Calculated properties

When cesium potassium fluoride (CsKF$_2$) (space group R$\bar{3}$m, no. 166) is calculated with PW91 (remark: doubtful), the hole effective mass (harmonic mean over directions) is 3.799 m₀.

We ran PET-OMat-S (machine-learned potential) on Zr3Au (space group Pm-3n) (on the lattice of Ta3Au) (remark: without LO-TO splitting) and found that its maximum zone-center phonon frequency (no LO-TO splitting) is 260 cm-1.

We ran MACE-MPA-0 (machine-learned potential) on calcium hafnium arsenide (CaHfAs$_2$) (space group R$\bar{3}$m, no. 166) and found that its bulk modulus B is 72 GPa.

We ran revPBE on intermetallic NbWMo$_3$ (space group Fmm2, no. 42) ((001) plane strained biaxially by +1%) and found that its DOS near E$_F$ (about ±0.2 eV) is 0.525 states/eV per atom and its mean biaxial stress (tension positive) is 3.813 GPa.